compound  symmetry  system  theory  remark  result
amorphous InGaZnO4  -  Ga atom (neighbours O at 1.82, 1.83, 1.85 and 1.91 Å; nearest metal In at 2.92 Å; 2.92 Å from the defect) at interstitial H (charge 0; as H on metal; nearest metals Zn at 1.7 Å, Zn at 2.7 Å, Zn at 2.8 Å, Ga at 2.9 Å and Zn at 3.0 Å)  LAK on r²SCAN geometries  a learned potential made the glass; the isotropic part lacks core polarization; this form is never the stable one in HSE06  isotropic ⁶⁹Ga hyperfine coupling -20.1 MHz; principal ⁶⁹Ga hyperfine value (smallest in size) -19.4 MHz; principal ⁶⁹Ga hyperfine value (middle in size) -20.2 MHz; principal ⁶⁹Ga hyperfine value (largest in size) -20.7 MHz
amorphous oxide with a metal composition of In:Ga:Zn = 2:2:1  -  O atom (bonded to 1 In, 2 Ga and 1 Zn; 3.24 Å from the defect) at interstitial H (charge -1; as H on metal; nearest metals In at 1.9 Å, In at 2.0 Å, In at 2.8 Å, In at 3.1 Å and In at 3.4 Å)  LAK on r²SCAN geometries  such values missed their lab check; a learned potential made the glass; usually not the lowest form at this charge  quadrupole coupling C_Q of ¹⁷O 1.18 MHz
otherwise H-covered Si(001) with a (2×1) reconstruction  -  reaction SiH2* → Si* + H2(g) (elimination from an adsorbed fragment; the group's H leaves with one of its own H atoms) bridging the two atoms of one dimer (Si and Si), 2.36 nm² cell  HSE06-D3(BJ)//r²SCAN+rVV10  not checked against measurements; a higher saddle may lie on the way  activation barrier 1.94 eV; reverse barrier (from an intermediate) 1.30 eV
H2S adsorbed at the bare (10-10) face of β-Si3N4  -  coverage 0.76 per nm², intact  r²SCAN+rVV10  -  shortest bond from adsorbate S to surface Si 2.37 Å; largest change in S-H bond length on adsorption 0.010 Å
an isolated pair of neutral Si and Ar atoms  -  lowest electronic state found, spin-unrestricted  scalar-relativistic r²SCAN  -  expectation value of S² (0.45 Å apart) 1.00; expectation value of S² (0.5 Å apart) 1.00; expectation value of S² (0.6 Å apart) 1.00; expectation value of S² (0.7 Å apart) 1.00; expectation value of S² (0.8 Å apart) 1.00; expectation value of S² (0.9 Å apart) 2.01
ferroelectric LiNbO3  R3c  interstitial W  r²SCAN with HSE06 band edges  a lower state may be missing; spin-orbit coupling matters here, and is left out; less sure for a partly filled d or f shell; the host's gap is unsure; the guest may have taken a host atom's site  transition level above valence band (+2/0) 4.03 eV; transition level below conduction band (+2/0) 1.00 eV
electron-impact cracking of GeCl(NH2)2 gas to GeCl(NH2)⁺ + NH2 + 2e⁻  -  -  ωB97M-V//ωB97X-D3(BJ)  not checked against measurements  thermochemical threshold energy at 0 K 10.89 eV
pre-reaction complex of the gas-phase protolysis MoO2F2 + HCOOH → MoO2(HCOO)F + HF  -  singlet  ωB97X-D3(BJ)  -  entropy at 298 K and 1 bar relative to the separated reactants -164.9 J/(mol K); total Hirshfeld charge on the first reactant's atoms -0.16 e
scission of surface-bound Ru(CO)2 into surface-bound Ru(CO) and CO on Ru(0001) predosed with N to 3.9 atoms/nm²  -  1.02 nm² cell  harmonic transition-state theory on optB88-vdW//rev-vdW-DF2  the same calculation in rev-vdW-DF2 missed its lab check on clean surfaces' barriers; the barrier may be too high, as the path starts above the reactants' lowest state; the search may have missed a lower arrangement of the layer  log10 of the forward rate constant in s⁻¹ (200 °C) 5.7; log10 of the forward rate constant in s⁻¹ (300 °C) 6.8; log10 of the forward rate constant in s⁻¹ (400 °C) 7.7; log10 of the backward rate constant in s⁻¹ (300 °C, per site at unit coverages) 8.7
SiMe3(NHSiMe3) adsorbed on fluorinated monoclinic HfO2(001), with 7.6 bridging F per nm²  -  coverage 0.95 per nm², intact  ωB97M-V//r²SCAN+rVV10  not checked against measurements; one of several forms of this termination; the surface is metastable, as it has a lower form  adsorption energy (negative if bound) -1.15 eV
the reaction CHOH* → HCO* + H* on Ir(211)  -  -  rev-vdW-DF2  not checked against measurements  reaction energy (each species adsorbed separately) -0.57 eV
amorphous oxide of In and Ga in the atomic ratio 3:1  -  O atom (bonded to 2 In and 1 Ga; to 3 In and 1 Ga without the defect; 2.60 Å from the defect) at an O vacancy holding one H (charge +1; as H on metal; the missing O was bonded to 2 In and 1 Ga; nearest metals Ga at 1.8 Å, In at 2.6 Å, In at 2.6 Å, Ga at 2.9 Å and In at 3.6 Å)  DFT (r2SCAN)  such values missed their lab check; a learned potential made the glass  quadrupole coupling C_Q of ¹⁷O 4.19 MHz; field-gradient asymmetry η 0.35
free pair of neutral magnesium and vanadium atoms  -  lowest electronic state found, relative to the separate atoms  scalar-relativistic ωB97M-V  not checked against measurements  interaction energy (0.15 Å apart) 9676.4 eV; interaction energy (0.2 Å apart) 5526.5 eV; interaction energy (0.25 Å apart) 3473.2 eV; interaction energy (0.3 Å apart) 2361.4 eV; interaction energy (0.35 Å apart) 1657.9 eV; interaction energy (0.4 Å apart) 1154.8 eV
SiF3N(CH3)2 adspecies on the Si termination of NbSi2(10-12)  -  -  detailed balance with unit sticking on rev-vdW-DF2  this method missed its lab check on binding energies  log10 of the desorption rate constant in s⁻¹ (200 °C) 11.9; log10 of the desorption rate constant in s⁻¹ (300 °C) 12.8; log10 of the desorption rate constant in s⁻¹ (400 °C) 13.4
(110) surface of CsCl-type OsAl after random deposition of 15.7 O atoms per nm² and annealing  -  mean of 2 samples, 102 Å² surface cell  LAK + Boltzmann transport  the same calculation in r2SCAN missed its lab check on pure metals; the bare face reconstructs in this cell  diffuseness 1 - p of electron scattering (share of drift momentum lost, 0 if specular) 0.710; added resistivity times thickness per surface of a thick film (averaged over current directions) 7.86 μΩ cm nm; added resistivity times thickness per surface of a thick film (current along [001]) 4.13 μΩ cm nm; added resistivity times thickness per surface of a thick film (current along [1-10]) 11.59 μΩ cm nm
the aqueous cleavage of the Ga-O bond of Ga(OH)2(H2O)-OGa(OH)2(H2O) (a cluster model of Ga2O3) by HF2⁻  -  3 further explicit waters, etchant at 1 mol/L, a path on which the metal first binds the new group  LC-ωPBE-D3(BJ)/SMD//B3LYP-D4  this method missed its lab check; includes the metal's uptake of water; the metal may hold too few waters; forms with a further bridge, which can be much lower, were left out  Gibbs energy of the reactant complex relative to the separated reactants (25 °C) 12.2 kJ/mol; Gibbs energy of the first intermediate relative to the separated reactants (with the bond whole and a new group other than water on the metal, 25 °C) -3.3 kJ/mol; Gibbs energy of the second intermediate relative to the separated reactants (with the bond whole and a new group other than water on the metal, 25 °C) -22.7 kJ/mol; Gibbs energy of the product complex relative to the separated reactants (25 °C) -6.7 kJ/mol